| Formula | Space group | System | Method | d_max from Cr to its first coordination shell [Å] | Lattice strain perpendicular to the (001) planes [%] |
|---|---|---|---|---|---|
| CrTi₂ | Cmcm | (001) biaxial strain, ε = -1.5% | DFT (r2SCAN) | 2.433 | 1.462 |
| Au₄Cr | C2/m | (001) biaxial strain, ε = +3% | DFT-PBEsol | 2.919 | -3.541 |